amorphous indium gallium zinc oxide with an atomic ratio of In:Ga:Zn = 1:2:1, O atom (neighbours Ga at 1.85 Å (which has 4 O), Ga at 1.86 Å (3 O), Zn at 2.02 Å (4 O); 3.07 Å from the defect) at an O vacancy (charge +1; the missing O was bonded to 3 Ga; nearest metals Ga at 1.7 Å, Ga at 2.7 Å, Ga at 3.2 Å, Zn at 3.3 Å and Zn at 3.4 Å) by HSE06 on r²SCAN geometries (remark: a learned potential made the glass; this form is never the stable one in HSE06) → l = 0 component of the spin population in the atom's PAW augmentation sphere 0.008 electrons, np↑ − np↓ within the atomic PAW sphere 0.061 electrons
InGaZnO4 (amorphous, low density, 5.24 g/cm³), H atom (neighbours In at 1.86 Å (which has 4 O), In at 1.94 Å (5 O); nearest O at 2.71 and 2.79 Å) at an O vacancy holding one H (charge +1; as H on metal; the missing O was bonded to 2 In and 1 Zn; nearest metals In at 2.0 Å, In at 2.1 Å, Zn at 2.2 Å, Zn at 3.1 Å and Ga at 3.2 Å) by HSE06 on r²SCAN geometries (remark: such values missed their lab check, which had only other elements; a learned potential made the glass) → C_Q (e²qQ/h) of ²H 0.069 MHz, quadrupolar asymmetry parameter ηQ 0.05